Within r2SCAN+rVV10, MgZnO$_{2}$ [R$\bar{3}$m] is found to have a modulus of rigidity (G) of 96 GPa and a modulus of elasticity in tension of 244 GPa.